the conversion of aqueous [Fe(CN)(H2O)5]⁺ and CN⁻ into dissolved [Fe(CN)2(H2O)4] plus H2O (ligand, in any protonation state: cyanide) was studied in ωB97M-V/SMD//B3LYP-D4 with no outer waters (remark: this method missed its lab check; the method's mean absolute error on like measurements is 8.1 log units), where its log10 of the stability constant at 25 °C equals 7.1 and its standard-state reaction Gibbs free energy (25 °C) equals -40.3 kJ/mol.
[In(C3H4N2)(H2O)5]³⁺(aq) + C3H4N2(aq) ⇌ [In(C3H4N2)2(H2O)4]³⁺(aq) + H2O (ligand, in any protonation state: imidazole) was studied in LC-ωPBE-D3(BJ)/SMD//B3LYP-D4 with no outer waters (remark: the same calculation in ωB97M-V/SMD missed its lab check; the method's mean absolute error on like measurements is 8.8 log units), where its log10 of the stability constant at 25 °C equals 5.8.
Within r2SCAN-D4/SMD//B3LYP-D4 with no outer waters, the ligand substitution [Co(H2O)6]²⁺ + C3H3N2⁻ ⇄ [Co(C3H4N2)(OH)(H2O)4]⁺ + H2O in aqueous medium (ligand, in any protonation state: imidazole) (remark: the same calculation in ωB97M-V/SMD missed its lab check; the method's mean absolute error on like measurements is 8.8 log units) is found to have a log10 of the stability constant at 25 °C of 12.4.
the aqueous binding of C3H2O4²⁻ to [Fe(H2O)6]²⁺ yielding [Fe(C3H2O4)(H2O)4] + 2 H2O (ligand, in any protonation state: malonate) was studied in ωB97M-V/SMD//B3LYP-D4 with no outer waters (remark: this method missed its lab check; the method's mean absolute error on like measurements is 8.1 log units), where its log10 of the stability constant at 25 °C equals 12.8 and its standard-state reaction Gibbs free energy (25 °C) equals -72.8 kJ/mol.